Calculated properties

- CuCl4 in P-1: r2SCAN+rVV10 largest site-resolved magnetic moment 0.55 Bohr magnetons, μ_0M_s 0.00 T, energy gain of the FM state over the most stable alternative spin configuration -3 meV per magnetic atom
- ReTiRa2O6 in P-3m1: r2SCAN+U largest site-resolved magnetic moment 1.12 Bohr magnetons, μ_0M_s 0.00 T, energy gain of the FM state over the most stable alternative spin configuration -345.3 meV per magnetic atom
- CoBrF in I212121: r2SCAN+U maximum altermagnetic splitting ΔE_max 0.38 eV, mean altermagnetic spin-splitting energy ⟨ΔE⟩ 0.063 eV, E(lowest non-altermagnetic order) − E(lowest altermagnetic order) 2.5 meV per magnetic atom
- FeMnTeO6 in Pc: r2SCAN+U V/N 11 Å3/atom
- LuBaCsCl6 in P312: PBE V/N 41 Å3/atom
- Ga2FeO4 in I41/amd, start: r²SCAN: spin-polarised G0W0@r2SCAN energy separation from the CBM up to the lowest empty d state in one-shot GW on r2SCAN 1.78 eV
- Fe3AgO6 in R3: r2SCAN+U ρ_calc 5.77 g/cm³, signed distance to the hull of all other phases (positive above) 78 meV/atom
- Rh2S3 in Pbcn: r²SCAN ρ_calc 6.37 g/cm³, signed distance to the hull of all other phases (positive above) -22 meV/atom, E_coh per atom 4.57 eV per atom; vs experimental value: density 6.4 g/cm³ (298 K), cohesive energy 4.61 eV per atom